According to r2SCAN+rVV10, the reaction Si-H + HF → Si-F + H2 of one molecule with one Si-H bond in hydrogenated amorphous silicon carbon nitride (SiCN:H) with 21 at.% H (model composition Si$_{46}$N$_{32}$C$_{26}$H$_{28}$) (at one 1.49 Å bond picked as typical, with the attacked Si bonded to H at 1.49, N at 1.81, C at 1.94 and C at 2.13 Å, and the leaving H to 1 Si, at the transition state) (remark: the glass is a bond-switching model) has a net charge on the attacked Si by Bader partitioning of 2.63 e, a net Bader charge on the departing H of -0.48 e, a q$_{Bader}$(F of the molecule) of -0.76 e and a Bader charge of the transferred hydrogen of 0.43 e.
According to BEEF-vdW on rescaled rev-vdW-DF2 geometries, the Si-terminated IrSi(011) slab with F substituted at one Si site 2.7 Å below the surface (axes b < a < c) (remark: the same calculation in rev-vdW-DF2 missed its lab check on pure metals) has a F_Si defect formation energy with chemical potentials fixed by gas-phase HF minus ½ H$_{2}$ for F and the elemental solid for Si of 4.75 eV and a segregation energy E$_{seg}$ with respect to the same type of site at a depth of 4.5 Å (negative if this site is favoured) of 0.52 eV.
According to LDA on r2SCAN+rVV10 geometries, a free-standing (110) film of 6 cation layers cut from tetragonal (P42/nmc) HfO2 (indexed on a 3.6 × 3.6 × 5.2 Å cell, with 2 × (O replaced by NH) on each face per 26 Å² cell) (remark: not checked against measurements; it may have no barrier to the lower form; sensitive to the arrangement of H; only metastable) has a size of the vacuum-level shift from one face to the other of 0.00 eV.
At the r2SCAN+rVV10 level, Ti- and O-deficient SrTiO$_{3}$ perovskite (1 V_Ti and 2 V_O in 8 formula units) (lowest arrangement found, stress-free, space group P1) (remark: not checked against measurements) shows a proportion of the valence band edge derived from oxygen states of 0.93, a proportion of the valence band edge derived from titanium states of 0.06 and a titanium character of the conduction-band-edge states of 0.94.
According to LAK on r2SCAN geometries, an O atom (bonded to 1 Ga and 2 Zn at 1.78 to 1.97 Å) in non-crystalline In–Ga–Zn oxide with [In]:[Ga]:[Zn] = 4:2:3 (defect-free, quenched sample 5) (remark: such values missed their lab check; a learned potential made the glass; the sign means little, as η is near 1) has a ¹⁷O C_Q of 3.66 MHz.
According to ωB97M-V/SMD//B3LYP-D4 with no outer waters, [Au(NH$_{3}$)$_{2}$(OH)(H$_{2}$O)]²⁺(aq) (square planar, singlet) has an Au–NH3 Wiberg bond index of 0.43, a Wiberg bond index (WBI) between Au and the hydroxo ligand of 0.60 and a Wiberg bond order between Au and coordinated water of 0.27.
At the r2SCAN with spin–orbit coupling + Boltzmann transport with a constant mean free path level, hexagonal LuCd$_{2}$ [P6/mmm] (r2SCAN structure) (remark: not checked against measurements; the lattice has imaginary phonons at 295 K in one or more functionals) shows a transverse ordinary magnetoresistance Δρ/ρ$_{0}$ (three-axis mean, B × mean free path = 100 T·nm) of 0.73 %, a transverse ordinary magnetoresistance Δρ/ρ$_{0}$ (three-axis mean, B × mean free path = 1000 T·nm) of 21 %, an ordinary (orbital) longitudinal magnetoresistance averaged over three axes at a field–mean-free-path product of 100 T nm of 0.26 % and an ordinary (orbital) longitudinal magnetoresistance averaged over three axes at a field–mean-free-path product of 1000 T nm of 8.6 %.
At the DFT-HSE06 level, H_i in a-InGaZnO$_{4}$ (remark: a learned potential made the glass; not checked against measurements; the RPA puts such levels lower in energy; some of its traps are shallow in r2SCAN, and may ionise in a larger cell) shows a standard deviation of the ε(+1/-1) transition level across defect sites of 0.21 eV and a SD of the (+1/-1) CTL over sites, with any downhill hop taken in both charge states of 0.20 eV.
At the ωB97M-V//ωB97X-D3(BJ) level, gaseous Ga(SMe)3 (name: tris(methanethiolato)gallium) shows a weight of Ga-centered 4p orbitals in the relaxed anion's excess-electron orbital of 34 %, a weight of S-centered 3p orbitals in the relaxed anion's excess-electron orbital of 31 %, a weight of Ga-centered 4s orbitals in the relaxed anion's excess-electron orbital of 24 %, a fraction of the excess-electron orbital not spanned by the occupied free-atom shells at the anion equilibrium geometry of 7 % and an RMS orbital radius of the additional electron in the relaxed negative ion of 2.3 Å.
At the LAK on r2SCAN geometries level, a Zn atom (bonded to 4 O at 1.97 to 2.04 Å) in non-crystalline In–Ga–Zn oxide with [In]:[Ga]:[Zn] = 3:1:2 (defect-free, quenched sample 3) (remark: such values missed their lab check; a learned potential made the glass) shows a ⁶⁷Zn quadrupole coupling C_Q (eQV_zz/h) of 13.7 MHz.
At the RPBE//r2SCAN+rVV10 level, initially bare Ir(111), after adsorbing 7.9 I per nm² (0.76 nm² cell) (remark: r2SCAN+rVV10 missed its lab check on level shifts) shows a work function of 4.27 eV and a work-function difference, modified minus unmodified surface of -1.09 eV.
According to a collision-limit estimate on ωB97M(2)//PBE0-D3(BJ), the gas-phase reaction ReCp(CO)2(PEt3) → ReCp(CO)2 + PEt3 (remark: not checked against measurements) has a maximum possible log10 k∞ at 200 °C, k∞ in s⁻¹ of -14.7, a maximum possible log10 k∞ at 300 °C, k∞ in s⁻¹ of -8.6 and a maximum possible log10 k∞ at 400 °C, k∞ in s⁻¹ of -4.3.
At the LAK on r2SCAN geometries level, a Zn atom (bonded to 4 O; 3.93 Å from the defect) at an O vacancy holding one H (charge +1; as H on metal; the missing O was bonded to 3 Ga; nearest metals Ga at 1.8 Å, Ga at 2.0 Å, Ga at 2.3 Å, Zn at 3.2 Å and Ga at 3.3 Å) in amorphous Ga-Zn-O with Ga:Zn = 2:1 (remark: such values missed their lab check; a learned potential made the glass) shows a ⁶⁷Zn quadrupole coupling C_Q (eQV_zz/h) of 39.3 MHz.
According to r2SCAN+rVV10//rev-vdW-DF2, the reaction Al(CH3CH(CH3)O)(CH3)2* → Al(CH3CH(CH3)O)(CH3)* + CH3* on Al-terminated γ-TiAl(110) (remark: the same calculation in rev-vdW-DF2 missed its lab check; the slab's lower magnetic state isn't used; the top lies below the separated reactants or products) has an E$_{TS}$ − E$_{IS}$, with the adsorbed reactant as initial state of 0.03 eV and a transition-state energy relative to the gas-phase reactant of -2.13 eV.
According to ωB97X-D3(BJ), gaseous SiCl2(SMe) (name: dichloro(methanethiolato)silicon) has a zero-point energy of 1.184 eV, a lowest harmonic vibrational frequency of 63 cm⁻¹ and a harmonic wavenumber of the highest-frequency mode of 3186 cm⁻¹.
At the PBE0-D3(BJ)//ωB97X-D3(BJ) level, the gas-phase ion-pair formation e⁻ + GaMe3(C2H4) → GaMe2(C2H4)⁺ + CH3⁻ + e⁻ (remark: not checked against measurements) shows a thermochemical threshold E$_{th}$(0 K) of 8.58 eV.